Q: What does r2SCAN molecular dynamics give for one impact of a neutral 25 eV Ar atom on β-Si3N4(0001) with 6.0 NH2 and 6.0 NH per nm², following addition of 5.3 HCl per nm² (θ_i = 0°, aimed at a spot 0.1 Å from the highest-lying Si atom, trajectory line 1.22 Å from H lying 4.1 Å above the top and 0.33 Å from H lying 3.1 Å above the top, T = 0 K, depth counted down from the host's highest atom, negative above it) (remark: the total energy wasn't well conserved; one trajectory, not a mean)?
A: The change in potential energy ΔU at t = 35.6 fs is 3.29 eV, the change in potential energy ΔU at t = 45.7 fs is 5.28 eV, the change in potential energy ΔU at t = 82.1 fs is 9.87 eV, the change in potential energy ΔU at t = 158.3 fs is 13.27 eV, the change in potential energy ΔU at t = 228.5 fs is 9.77 eV and the change in potential energy ΔU at t = 271.9 fs is 9.71 eV.

Q: What does r2SCAN molecular dynamics give for one impact of a neutral 25 eV Ar atom on α-quartz SiO2(0001) with 9.7 geminal silanols per nm², after adding 2.8 HF per nm² (along the surface normal, aiming point 0.1 Å from the uppermost Si atom, trajectory missing H 1.6 Å above the top by 1.57 Å and O 1.6 Å above the top by 1.78 Å, 0 K slab, depth d > 0 below the host's highest atom, d < 0 above it) (remark: the total energy wasn't well conserved; one trajectory, not a mean)?
A: The change in potential energy ΔU at t = 392.4 fs is 7.58 eV and the change in potential energy ΔU at t = 554.4 fs is 4.57 eV.

Task: estimate the r2SCAN molecular dynamics result for one impact of a neutral 50 eV Ar atom on bare TiN(100) (incident along the normal, aimed at a point 0.1 Å from the middle of the widest gap between the top atoms, on a line that passes 1.40 Å from N at the top and 1.58 Å from N at the top, slab at 0 K, depths below the host's highest atom, negative above it) (remark: one trajectory, not a mean).
Answer: change in potential energy ΔU at t = 438.8 fs 11.20 eV

Task: estimate the r2SCAN molecular dynamics result for one impact of a neutral 25 eV Ar atom on bare amorphous Al2O3 (incident along the normal, aimed at a point 0.1 Å from the middle of the widest gap between the top atoms, on a line that passes 0.60 Å from O 1.6 Å below the top and 1.78 Å from Al 1.7 Å below the top, slab at 0 K, depths below the host's highest atom, negative above it) (remark: the total energy wasn't well conserved; one trajectory, not a mean; a learned potential made the glass).
Answer: change in potential energy ΔU at t = 1.2 fs -0.03 eV, change in potential energy ΔU at t = 7.1 fs 0.14 eV, change in potential energy ΔU at t = 13.1 fs 1.80 eV, change in potential energy ΔU at t = 19.6 fs 7.67 eV, change in potential energy ΔU at t = 21.2 fs 8.43 eV and change in potential energy ΔU at t = 29.7 fs 9.25 eV

Q: What does r2SCAN molecular dynamics give for the recoil ejection of MoH from the surface of initially bare Mo(110), then modified (added H: 10.7 per nm²) (kick along the outward normal to the group MoH as a whole with ligands that it shared with its neighbours, which has 10 Mo-Mo, 2 Mo-H and 2 H-Mo bonds to the surface and whose Mo lies 1.06 Å below the highest atom, 0.84 nm² cell at 0 K, one trajectory after a recoil of 8.915 eV)?
A: The change in potential energy ΔU at t = 13.89 fs is 1.19 eV, the change in potential energy ΔU at t = 27.09 fs is 2.49 eV, the change in potential energy ΔU at t = 40.98 fs is 3.59 eV, the change in potential energy ΔU at t = 57.6 fs is 4.73 eV, the change in potential energy ΔU at t = 77.4 fs is 5.86 eV and the change in potential energy ΔU at t = 101.6 fs is 6.94 eV.

Task: estimate the r2SCAN molecular dynamics result for the recoil ejection of HfF4 from the surface of amorphous HfO2 with 6.7 OH per nm², then modified (OH replaced by F: 6.7 per nm²) (kick along the outward normal to the group HfF4 as a whole with ligands that it shared with its neighbours, which has 2 Hf-O and 3 F-Hf bonds to the surface and whose Hf lies 1.90 Å below the highest atom, 1.19 nm² cell at 0 K, one trajectory after a recoil of 11.78 eV) (remark: may be off, as the trajectory didn't conserve energy well; a learned potential made the glass).
Answer: change in potential energy ΔU at t = 20.04 fs 2.22 eV, change in potential energy ΔU at t = 41.04 fs 4.26 eV, change in potential energy ΔU at t = 65.04 fs 6.39 eV, change in potential energy ΔU at t = 100.96 fs 7.70 eV, change in potential energy ΔU at t = 150.64 fs 8.56 eV and change in potential energy ΔU at t = 220.03 fs 8.87 eV

Q: What does r2SCAN molecular dynamics give for the recoil ejection of GeH from the surface of OH/H-terminated Si0.5Ge0.5(100), OH on dimer Si and H on dimer Ge, on alternate sides of the row (8.068 eV recoil along the outward surface normal applied to GeH as a unit, 2 Ge-Ge and 1 Ge-Si surface bonds, Ge 2.09 Å beneath the topmost atom, 1.22 nm² supercell, T = 0 K, single MD trajectory)?
A: The change in potential energy ΔU at t = 138.87 fs is 5.84 eV and the change in potential energy ΔU at t = 173.37 fs is 6.12 eV.

Task: estimate the r2SCAN molecular dynamics result for the recoil ejection of SiH3 from the surface of Si(110) with H beyond one per top Si atom, the excess being 9.6 per nm² (single 8.292 eV recoil event, entire SiH3 fragment knocked perpendicularly away from the surface, initially held by 1 Si–Si bond with its Si atom 2.44 Å lower than the highest atom, lateral cell area 1.25 nm², 0 K).
Answer: change in potential energy ΔU at t = 7.39 fs 0.36 eV, change in potential energy ΔU at t = 14.99 fs 0.48 eV, change in potential energy ΔU at t = 22.61 fs 0.14 eV, change in potential energy ΔU at t = 29.8 fs 0.44 eV, change in potential energy ΔU at t = 37.55 fs 1.11 eV and change in potential energy ΔU at t = 45.65 fs 1.53 eV